Computed values

We ran MS-PBEl on the (10-10) surface of YSc2Pd4In in R-3m (4.0 Å film) and found that its near-Fermi-level density of states (DOS, window half-width ≈ 0.2 eV) is 0.688 states/eV per atom.

We ran r2SCAN meta-GGA on intermetallic Au2Ag7Ga2(110) surface in C2/m, monoclinic (13.9 Å film) and found that its near-Fermi-level density of states (DOS, window half-width ≈ 0.2 eV) is 0.321 states/eV per atom.